{"compound": "GeHfO₄", "space_group": "P-42₁m", "system": "(100)-oriented surface, 9.2-Å-thick slab", "method": "rSCAN", "valence band maximum below the vacuum level [eV]": 7.76}
{"compound": "Sc3P", "space_group": "Pnma", "method": "DFT-HSE06", "mean density of states in a window of roughly ±0.4 eV centred on E_F [states/eV per atom]": 0.530}
{"compound": "Hf₂PSe₂", "space_group": "R-3m", "system": "2D sheet, 2-layer", "method": "DFT-r2SCAN", "remark": "doubtful", "work function [eV]": 5.20}
{"compound": "As₄MgNi₆", "space_group": "P-6m2", "method": "DFT-HSE06", "mean density of states in a window of roughly ±0.4 eV centred on E_F [states/eV per atom]": 0.353}
{"compound": "ordered Hf₀.₂₅Ti₀.₂₅Zr₀.₅S₂", "space_group": "C2", "method": "TASK", "strong-absorption onset (α = 10 μm⁻¹) [eV]": 1.975, "optical reflectivity at a wavelength of 589 nm [%]": 30.37, "n at 589 nm": 3.347, "extinction coefficient at 589 nm": 0.575, "n at 193 nm": 2.240, "extinction coefficient at 193 nm": 1.660}
{"compound": "AgAl₄Ba₂Mg", "space_group": "C2/m", "method": "DFT-r2SCAN", "formation enthalpy [eV per atom]": -0.17}
{"compound": "As₂Rb₃", "space_group": "C2/c", "system": "(110)-oriented surface, 18.9-Å-thick slab", "method": "DFT-r2SCAN", "work function [eV]": 1.86}
{"compound": "PtSbSe", "space_group": "Pmn2₁", "system": "(010)-oriented surface, 20.7-Å-thick slab", "method": "DFT-PBEsol", "mean density of states in a window of roughly ±0.2 eV centred on E_F [states/eV per atom]": 0.469}
{"compound": "NiPTi", "space_group": "Pnma", "system": "(001)-oriented surface, 13.7-Å-thick slab", "method": "DFT-r2SCAN", "surface energy γ [J m-2]": 2.33}
{"compound": "IrAuSn4", "space_group": "P4/mmm", "system": "(101) surface, 7.5 Å film", "method": "PET-OMat-S (machine-learned potential)", "surface energy γ [J m-2]": 0.43}
{"compound": "CTaTiZn", "system": "slab cut parallel to the (11-20) plane, roughly 9 angstroms thick, using the ordered phase's crystallographic axes, outermost titanium atoms replaced by hafnium", "method": "DFT-HSE06", "mean density of states in a window of roughly ±0.2 eV centred on E_F [states/eV per atom]": 0.363}
{"compound": "AuC₂Na", "space_group": "P4/mmm", "method": "DFT-PBEsol", "calculated maximum gap around the Fermi energy [eV]": 0.933, "calculated gap between the highest occupied and lowest unoccupied levels [eV]": 0.933}
{"compound": "MgHfO3", "space_group": "R-3", "system": "(10-11) surface, 4.4 Å film", "method": "r2SCAN+D3(BJ)", "valence band maximum below the vacuum level [eV]": 5.76}
{"compound": "RbCa2Cl5", "space_group": "Immm", "system": "(100) surface, 6.3 Å film", "method": "DFT-HSE06", "calculated lowest direct bandgap [eV]": 5.169}
{"compound": "BiC₃Ti₄", "space_group": "P6₃/mmc", "method": "BEEF-vdW", "remark": "doubtful: it includes the strain energy of another functional's geometry", "formation enthalpy [eV per atom]": -0.68}
{"compound": "HfNiPdSn", "space_group": "F-43m", "method": "DFT-r2SCAN", "density [g/cm³]": 11.65, "mean NN distance [angstrom]": 2.776, "average distance between Pd and its 8 nearest neighbours [angstrom]": 2.776, "average distance between Ni and its 8 nearest neighbours [angstrom]": 2.776}